DFT results

When the reaction Ca-O + HF → Ca-F + H-O of one molecule with one Ca-O bond in amorphous-phase CaMgSi2O6 (mean value for 2 representative bonds) is calculated with r2SCAN on r2SCAN+rVV10 geometries (remark: barely checked against measurements; a learned potential made the glass; probably about 0.2 eV too low, to judge by coupled cluster on molecules; the search is unsure in glasses with a metal; many such bonds gave no path; the molecule may have easier ways to react; at some sites the attacked bond doesn't fully break), the TS energy (relative to the isolated molecule and bare glass) is 0.27 eV.
We ran rev-vdW-DF2 on r2SCAN+rVV10 geometries on the reaction Ta-O + CH3OH → Ta-OCH3 + H-O of one molecule with one Ta-O bond in amorphous Ta2O5 (at one 2.11 Å bond picked as typical, with the attacked Ta bonded to 6 O, and the leaving O to 3 Ta at angles of 104° and 127° to the bond) (remark: barely checked against measurements; a learned potential made the glass; other bonds change too; probably about 0.2 eV too low, to judge by coupled cluster on molecules; the search is unsure in glasses with a metal; the attacked bond doesn't fully break; includes a lasting rearrangement of the glass) and found that its TS energy (relative to the isolated molecule and bare glass) is 2.22 eV.
When the reaction P=O + H2 → P(H)-OH of one molecule with one P=O bond in P2O5-SiO2 glass with an atomic ratio Si:P of 8:1 (model composition Si32P4O74) (one 1.45 Å P=O double bond chosen for a low-energy product, attacked P bonded to 4 O, the doubly bonded O bonded to 1 P) is calculated with PBE0-D3(BJ) on r2SCAN+rVV10 geometries (remark: barely checked against measurements; the glass is a bond-switching model; other bonds change too; probably about 0.2 eV too low, to judge by coupled cluster on molecules; the highest of 2 saddles; a higher saddle may lie on the way), the TS energy (relative to the isolated molecule and bare glass) is 1.60 eV and the ETS − E(lowest state of the molecule beside the bond) is 1.71 eV.
When the reaction O-H* + TaCl5 → O-TaCl4* + HCl (first ligand exchange) on hydroxylated m-ZrO2(-111) with 4.5 bridging OH groups per nm² (surface supercell of 1.33 nm²) is calculated with HSE06-D3(BJ)//r2SCAN+rVV10 (remark: r2SCAN+rVV10 missed its lab check on barriers; the saddle covers only part of the step), the saddle-point energy relative to the separated reactants is -2.61 eV and the max(Ej − Ei) over all states i and later states j of the reaction path, including the desorbed state is 1.19 eV.
When the reaction Si-O + CH3OH → Si-OCH3 + H-O of one molecule with one Si-O bond in OSG network (SiCOH) of composition Si30C10O55H30 with a third as many CH3 groups as silicon atoms (one bond chosen as representative, 1.64 Å long, coordination 3 O + 1 C at the attacked Si and 2 Si at the leaving O, angle at that O 132°) is calculated with r2SCAN on r2SCAN+rVV10 geometries (remark: barely checked against measurements; the glass is a bond-switching model; probably about 0.2 eV too low, to judge by coupled cluster on molecules), the TS energy (relative to the isolated molecule and bare glass) is 1.49 eV and the ETS − E(lowest state of the molecule beside the bond) is 1.70 eV.
We ran rev-vdW-DF2 on r2SCAN+rVV10 geometries on the reaction Si-O + HCl → Si-Cl + H-O of one molecule with one Si-O bond in borophosphosilicate glass with three B and two P to 14 Si (modelled as Si28B6P4O75) (at one 1.62 Å bond picked for a low transition state, with the attacked Si bonded to 4 O, and the leaving O to 2 Si at an angle of 137° to the bond) (remark: barely checked against measurements; the glass is a bond-switching model; probably about 0.2 eV too low, to judge by coupled cluster on molecules; a higher saddle may lie on the way) and found that its TS energy (relative to the isolated molecule and bare glass) is 0.71 eV and its ETS − E(lowest state of the molecule beside the bond) is 1.21 eV.
When the reaction Ge-Se + HF → Ge-F + H-Se of one molecule with one Ge-Se bond in amorphous-phase GeSe (site selected for a low-lying product state, Ge–Se distance 2.4 Å, first shell of 4 Se for the attacked Ge and 2 Ge for the leaving Se, Ge–Se–Ge = 94°) is calculated with r2SCAN+rVV10 (remark: barely checked against measurements; a learned potential made the glass; other bonds change too; probably about 0.2 eV too low, to judge by coupled cluster on molecules), the TS energy (relative to the isolated molecule and bare glass) is 0.61 eV and the ETS − E(lowest state of the molecule beside the bond) is 0.81 eV.
When the reaction Si-O + HCl → Si-Cl + H-O of one molecule with one Si-O bond in low-density amorphous SiO2 (for cleavage of one 1.62 Å bond selected for a low transition-state energy, where the attacked Si has 4 O neighbors and the departing O has 2 Si neighbors, with an Si–O–Si angle of 123°) is calculated with rev-vdW-DF2 on r2SCAN+rVV10 geometries (remark: barely checked against measurements; the glass is a bond-switching model; probably about 0.2 eV too low, to judge by coupled cluster on molecules; the attacked bond doesn't fully break), the TS energy (relative to the isolated molecule and bare glass) is 0.55 eV and the ETS − E(lowest state of the molecule beside the bond) is 0.89 eV.
When the reaction Si-O + HBr → Si-Br + H-O of one molecule with one Si-O bond in amorphous-phase La2Si2O7 (for cleavage of one 1.66 Å bond selected for a low transition-state energy, where the attacked Si has 4 O neighbors and the departing O has 2 Si neighbors, with an Si–O–Si angle of 123°) is calculated with rev-vdW-DF2 on r2SCAN+rVV10 geometries (remark: barely checked against measurements; a learned potential made the glass; other bonds change too; probably about 0.2 eV too low, to judge by coupled cluster on molecules; the search is unsure in glasses with a metal; the highest of 2 saddles), the TS energy (relative to the isolated molecule and bare glass) is 1.26 eV.
When the etch step Cl(g) → Cl (on its neighbour Si), with none of the surface's bonds parted (the first reaction of Cl• near the C-Si back bond of (*Si)2(*SiCl)CCl; C in place of the reacting Si atom) on Si(100)-(2×1) slab fully Cl-capped at the dimers, one Cl per dimer atom (cell area 1.18 nm²) is calculated with r2SCAN+rVV10 (remark: this method missed its lab check on barriers; another bond may react more easily; its electronic state is in doubt; semilocal DFT tends to lower or remove radicals' barriers; the etchant has already bound at the start; the saddle may be that of another motion; without the halogen atom's spin-orbit coupling), the transition-state energy vs. reactants at infinite separation is -1.30 eV.
We ran r2SCAN+rVV10 on the reaction Si-Si + H2 → Si-H + H-Si of one molecule with one Si-Si bond in a-SiO_x with x = 1.5 (simulation cell: Si44O66) (mean value for 2 representative bonds) (remark: barely checked against measurements; the glass is a bond-switching model; probably about 0.2 eV too low, to judge by coupled cluster on molecules) and found that its TS energy (relative to the isolated molecule and bare glass) is 2.23 eV and its ETS − E(lowest state of the molecule beside the bond) is 2.13 eV.
We ran PBE0-D3(BJ) on r2SCAN+rVV10 geometries on the reaction Si-O + NH3 → Si-NH2 + H-O of one molecule with one Si-O bond in amorphous-phase TiSi2O6 (one representative site, d(Si–O) = 1.63 Å, ∠Si–O–Si = 126°, attacked Si bound to 4 O, leaving O to 2 Si) (remark: barely checked against measurements; a learned potential made the glass; other bonds change too; probably about 0.2 eV too low, to judge by coupled cluster on molecules; the search is unsure in glasses with a metal; counted from a lower form of the glass) and found that its TS energy (relative to the isolated molecule and bare glass) is 1.73 eV.
We ran PBE0-D3(BJ) on r2SCAN+rVV10 geometries on the reaction S-S + HCl → S-Cl + H-S of one molecule with one S-S bond in amorphous-phase GeS2 (mean value for 2 representative bonds) (remark: barely checked against measurements; a learned potential made the glass; probably about 0.2 eV too low, to judge by coupled cluster on molecules; many such bonds gave no path; the molecule may have easier ways to react) and found that its TS energy (relative to the isolated molecule and bare glass) is 1.65 eV and its ETS − E(lowest state of the molecule beside the bond) is 1.94 eV.
We ran rev-vdW-DF2 on r2SCAN+rVV10 geometries on the reaction Si-O + H2S → Si-SH + H-O of one molecule with one Si-O bond in amorphous SiOCN with 11% H (modelled as Si40O40N18C10H14) (at one 1.62 Å bond picked as typical, with the attacked Si bonded to 3 O and 1 N, and the leaving O to 2 Si at an angle of 120° to the bond) (remark: barely checked against measurements; the glass is a bond-switching model; probably about 0.2 eV too low, to judge by coupled cluster on molecules; the attacked bond doesn't fully break) and found that its TS energy (relative to the isolated molecule and bare glass) is 2.61 eV and its ETS − E(lowest state of the molecule beside the bond) is 3.00 eV.
We ran r2SCAN+rVV10 on the reaction Al-O + H2 → Al-H + H-O of one molecule with one Al-O bond in amorphous HfAl2O5 (at one 1.66 Å bond picked for a low transition state, with the attacked Al bonded to 4 O, and the leaving O to 2 Al at an angle of 139° to the bond) (remark: barely checked against measurements; a learned potential made the glass; other bonds change too; probably about 0.2 eV too low, to judge by coupled cluster on molecules; the search is unsure in glasses with a metal; the attacked bond doesn't fully break) and found that its TS energy (relative to the isolated molecule and bare glass) is 1.29 eV and its ETS − E(lowest state of the molecule beside the bond) is 0.77 eV.